Calculations on an Ir atom occupying a Si lattice site in alpha-quartz SiO2 (q = +2, S = 1/2, approximately C2 symmetry) with r2SCAN on HSE06 geometries yield a net unpaired spin on all iridium atoms combined of 0.46 electrons, a net unpaired spin on all oxygen atoms combined of 0.54 electrons and a net unpaired spin on all silicon atoms combined of 0.01 electrons.